Calculated properties

HSE06 run on a-Al2O3-coated a-InGaZnO4, Zn atom (bonded to 3 O at 1.84 to 1.99 Å; 4.0 Å from the defect's centre; 0.4 Å into the amorphous InGaZnO4 from the interface) at N on O's site with added H (charge +5; spin moment 1 μB; 3.7 Å into the amorphous InGaZnO4 from the interface) in a stack (remark: one small model of the interface; includes a wider rearrangement of the stack; an unsure alignment; atoms move off their sites) finished: Zn IAO charge (ground state) = 1.53 e
HSE06 run on amorphous Al2O3 on amorphous In3GaZn2O8, Zn atom (bonded to 3 O at 1.84 to 2.02 Å; 3.5 Å from the defect's centre; 0.3 Å into the amorphous In3GaZn2O8 from the interface) at an In vacancy with added 2 H (charge -1; 2.0 Å into the amorphous In3GaZn2O8 from the interface) in a stack (remark: one small model of the interface) finished: Zn IAO charge (ground state) = 1.53 e
HSE06 run on a-Al2O3-coated a-InGaZn4O7, Zn atom (bonded to 4 O at 1.96 to 2.13 Å; 4.1 Å from the defect's centre; 1.3 Å into the amorphous Al2O3 from the interface) at C on O's site with added H (charge +7; 2.8 Å into the amorphous InGaZn4O7 from the interface) in a stack (remark: one small model of the interface; includes a wider rearrangement of the stack; an unsure alignment; atoms move off their sites) finished: Zn IAO charge (ground state) = 1.55 e
HSE06 run on a-HfO2-coated a-In3GaZn2O8, Zn atom (bonded to 4 O at 1.91 to 2.07 Å; 2.1 Å from the defect's centre; 5.4 Å into the amorphous In3GaZn2O8 from the interface) at an O vacancy (charge 0; 4.0 Å into the amorphous In3GaZn2O8 from the interface) in a stack (remark: one small model of the interface; includes a wider rearrangement of the stack; atoms move off their sites; the defect has rebonded away from its first site) finished: Zn IAO charge (ground state) = 1.51 e